Simulation summary

Within hybrid DFT (HSE06), aluminate sodalite Cd4Al6O12Te is found to have a computed band gap of 3.87 eV.
Within DFT (r2SCAN), Mg2CdO3 [P-3m1] is found to have a lattice thermal conductivity in its best direction at 300 K by the Boltzmann equation in r2SCAN of 11.67 W/(m K).
Ca3IrSi3 [Imm2, orthorhombic] was studied in DFT (r2SCAN), where its formation energy equals -0.67 eV per atom.
BaLaO [P4/nmm, tetragonal] was studied in DFT (r2SCAN), where its volume equals 39.0 Å³ per atom.
In3Se4 [R-3m] was studied in r2SCAN+rVV10, where its plasma frequency along a equals 4.05 eV, its plasma frequency along b equals 4.05 eV, its plasma frequency along c equals 1.21 eV and its highest plasma frequency of any direction equals 4.05 eV.
Within r2SCAN+rVV10, Ba5In4Te4S7 [Imm2] is found to have a density of 4.94 g/cm³, an energy above competing phases of 1 meV/atom and a cohesive energy of 4.23 eV/atom.
Within Meep, on r2SCAN+rVV10, B2 InTe is found to have a wire-grid extinction ratio at 193 nm of 12.0 dB and a wire-grid transmittance at 193 nm of 28 %.
InPS4 [I-4] was studied in B3LYP, where its net magnetic moment equals 0.00 μB per atom.
Within DFT (r2SCAN), the (110) YRu2Al10 surface [Cmcm, orthorhombic] is found to have a surface energy of 1.59 J/m².
Within r2SCAN+rVV10, the (11-1) SrCuSbOSe2 surface [P2_1/m, monoclinic] is found to have a surface energy of 0.56 J/m².
barite-type RbBF4 was studied in hybrid DFT (HSE06), where its computed least direct gap equals 10.02 eV, its computed band gap with spin-orbit coupling equals 10.00 eV, its density equals 2.96 g/cm³ and its energy above competing phases equals -295 meV/atom.
Within DFT (r2SCAN), the (0001) CaNi2Si surface [P6_3/mmc, hexagonal] (spin polarization neglected) is found to have a surface energy of 1.20 J/m².
Within DFT (r2SCAN), MgHg4Te5 [I-4, tetragonal] (carriers: holes, per-atom: 0.05) is found to have a superconducting temperature with 0.05 holes per atom in r2SCAN of 0.0 K, a superconducting temperature by anisotropic theory with 0.05 holes per atom in r2SCAN of 0.0 K, an electron-phonon coupling λ with 0.05 holes per atom in r2SCAN of 0.182 and a logarithmic mean energy of the phonons that couple with 0.05 holes per atom in r2SCAN of 5.2 meV.
Within r2SCAN+rVV10, Bi10Te3 [R-3m, rhombohedral] is found to have a volume of 35.3 Å³ per atom.
Cu2MgSiSe4 [Pmn21] was studied in DD-r2SCANH with spin-orbit coupling, where its computed band gap equals 2.28 eV.
Within DFT (r2SCAN), Zr6C2N [C2/m] is found to have a net magnetic moment of 0.00 μB per atom.
Sr6CdZr(BO3)6 [R-3, rhombohedral] was studied in harmonic phonons in HSE06 (as a correction to r2SCAN's), where its root-mean-square displacement of Sr along one axis at 298 K by HSE06 equals 0.097 Å and its mean frequency of Sr's vibrations by HSE06 equals 127 cm⁻¹.
Within DFT (r2SCAN), Li9BaZn3 [C2/m, monoclinic] is found to have a formation energy of -0.07 eV per atom.
Sc3Ni2Al4 [P-6, hexagonal] was studied in DFT (r2SCAN), where its net magnetic moment equals 0.00 μB per atom.
Within DFT (r2SCAN), NiPd2Te2 [Ibam, orthorhombic] is found to have a density of 9.37 g/cm³, an energy above competing phases of 21 meV/atom, a cohesive energy of 3.78 eV/atom and a states at Fermi level of 0.52 per eV per atom.
Ho3GaTe2 [Immm, orthorhombic] was studied in r2SCAN+rVV10 (remark: 4f moments left out), where its net magnetic moment equals 0.00 μB per atom.
Within DFT (r2SCAN), BaMgGe [P4/nmm, tetragonal] is found to have a formation energy of -0.65 eV per atom.
Hf4Os5Al [P4/mmm, tetragonal] was studied in DFT (r2SCAN), where its bulk modulus equals 240 GPa.
chalcopyrite CuAlTe2 was studied in r2SCAN, under hydrostatic pressure, where its bulk modulus under hydrostatic pressure equals 56 GPa.